the Mo-In compound Mo3In (P4/mmm) (in the unit cell of Ta3In) was studied in PBEsol+SOC, where its density of states within about 0.2 eV of the Fermi energy equals 0.730 states/eV per atom and its mean Fermi velocity ⟨vF⟩ equals 3.143 10⁵ m/s. the La-Cu-Sn compound LaCu2Sn3 (P6/mmm) (in the unit cell of LaCu2Ga3) was studied in HSE06 hybrid DFT, where its density of states within about 0.2 eV of the Fermi energy equals 0.196 states/eV per atom.